## BaMn$_2$As$_2$ (barium manganese arsenide) in I4/mmm, ferromagnetic order
rSCAN results
magnetic moment per atom: 1.35 μB per atom

## VZrS2Se2 in P3m1
PBE results
magnetic moment per atom: 0.18 μB per atom

## MnPbO$_3$ in R3c
PBE results
remark: not the ground state
magnetic moment per atom: 0.60 μB per atom

## NiCdTi$_2$O$_6$ in R3
PW91 results
magnetic moment per atom: 0.20 μB per atom

## Cr$_2$AgTe$_4$ in Fd-3m
revTPSS results
magnetic moment per atom: 0.78 μB per atom

## SrFe$_2$HfO$_6$ in R32
r2SCAN results
magnetic moment per atom: 1.00 μB per atom

## MnFePtNi5 in Pmm2
BLYP results
magnetic moment per atom: 1.18 μB per atom

## Sr2RuSnO6 in I4/m, at 5 GPa
HSEsol results
magnetic moment per atom: 0.20 μB per atom

## MnMoO$_4$ (manganese(II) molybdate) in Cmmm, (010) biaxial strain, ε = +1%
LDA results
magnetic moment per atom: 0.37 μB per atom

## Mn$_2$P (dimanganese phosphide) in P-62m, ferromagnetic order
WC results
magnetic moment per atom: 1.11 μB per atom

## Rb4VS4 in P-43m, -2% biaxial strain in the (110) plane
PBE results
magnetic moment per atom: 0.11 μB per atom

## TiNi3 in Pm-3m, on the lattice of FeNi3
revPBE results
magnetic moment per atom: 0.00 μB per atom

## H$_2$PbCr$_2$As$_2$O$_{10}$ in C2/m
r2SCAN results
magnetic moment per atom: 0.35 μB per atom

## NbCo$_2$ in P-3m1, lattice fixed to that of VCo$_2$
PBEsol results
magnetic moment per atom: 0.60 μB per atom

## Ta$_2$Cr$_2$TiC$_5$ in I4/mmm
PBEsol results
magnetic moment per atom: 0.34 μB per atom

## La$_2$FeScO$_6$ in P4/mmm
PBEsol results
magnetic moment per atom: 0.24 μB per atom